r2SCAN run on Cs2Mo7O22 in C2/c finished: formation energy per atom = -2.14 eV atom⁻¹